First-principles data

| Compound | Space group | System | Method | Remark | Result | measured |
|---|---|---|---|---|---|---|
| ordered Sn0.3Ge0.3Si0.4 | Imm2, #44 | biaxially strained by +2.4% in the (100) plane | PET-OMAD-S (machine-learned potential) | - | volume 25.6 Å³/atom | - |
| rhombohedral barium metatitanate | R3m, #160 | biaxially strained by +0.8% in the (0001) plane | HSE06 | - | theoretical smallest direct gap 4.585 eV | unstrained BaTiO3 (tetragonal, P4mm): smallest direct gap 3.05 eV (single crystal, 298 K, from k^2 extrapolation, optical absorption edge) |
| ordered Mg0.4Zn0.6O | Imm2, #44 | - | PBEsol | - | volume 11.9 Å³/atom | - |
| HfSSe | - | free-standing 2D crystal | PBE | - | ionization potential 5.81 eV | - |
| Janus SnSSe | P3m1 | +1.5% biaxial strain in the (0001) plane, other dimensions held | HSE06@PBE | - | theoretical smallest direct gap 1.682 eV | - |
| Al2AsSb | R3m | - | r²SCAN+rVV10 | - | formation energy -0.37 eV/atom | - |
| InGa2Al3P6 | Cm | -1.6% uniaxial strain along [001] | PBEsol+D3 | - | hole mass (harmonic mean over directions) 0.280 m_e | - |
| NiAg2Al3 | P4/mmm, #123 | biaxially strained by +1.5% in the (001) plane | PBE | - | strain normal to the (001) plane -2.671 % | - |
| As4P3Cl3 | Pc, #7 | - | PBE+D3 | - | electron effective mass 0.51 m_e | - |
| Pt3TeSe3S2 | R3, #146 | - | PBEsol | - | lattice constant a 6.469 Å; density 9.294 g/cm³; mean distance to the nearest neighbour 2.470 Å | - |
| VSSe | P3m1 | - | r2SCAN | - | mean Fermi velocity 3.357 10⁵ m/s; spin polarisation near the Fermi level -0.08 % | - |
| WTaS2Se2 | P3m1 | on the lattice of WVS2Se2 | PBE+D3(BJ) | - | mean distance to the nearest neighbour 2.471 Å; mean distance from the Ta site to its 6 nearest neighbours 2.471 Å | - |
| Mg2ZnO3 | P-6m2, #187 | biaxially strained by -1% in the (0001) plane | LDA | - | electron effective mass 0.29 m_e | - |
| scandium sesquioxide | C2/m, #12 | -3.6% uniaxial strain parallel to [001] | PBEsol | doubtful | hole mass (harmonic mean over directions) 2.945 m_e | - |
| Al6P4SbAs | Cm, #8 | - | HSE06@PBE | - | theoretical smallest direct gap 1.751 eV | - |
| Ta2TiVC4 | Pmmm, #47 | - | PET-OMat-S (machine-learned potential) | - | shear modulus (Hill average) 180.8 GPa; Young's modulus (Hill average) 447.5 GPa | - |
| β-moly disilicide | P6222, #180 | under uniaxial strain of +2.4% in the [1-100] direction, other dimensions fixed | PET-OMAD-S (machine-learned potential) | - | lowest optical phonon at the zone centre (negative if imaginary) 180.3 cm⁻¹ | - |
| NaCdP | P63mc, #186 | - | PBEsol | - | bulk modulus 33 GPa | - |
| ordered Sn0.5Ge0.25Si0.25O2 | I-4, #82 | - | PBE | - | formation energy -1.76 eV/atom | - |
| HgInGaTe4 | I-4 | - | PBE | - | volume 35.9 Å³/atom | - |
| aluminium thiophosphate | P-42c, #112 | biaxially strained by +1% in the (001) plane | PBE+D3(BJ) | - | theoretical band gap 2.40 eV | - |
| PbSbCl | P3m1, #156 | - | PBE | - | volume 33.7 Å³/atom | - |
| TaTi3Si4 | Pmmm | +4.5% biaxial strain in the (001) plane | PBEsol | - | density of states within about 0.2 eV of the Fermi level 0.624 states/eV per atom; energy relative to the unstrained cell 26.42 meV/atom; mean in-plane stress, positive in tension 6.216 GPa | - |
| ordered InTe0.25Se0.25S0.5 | - | free-standing 2D crystal | PBE | doubtful | electron affinity 4.58 eV | - |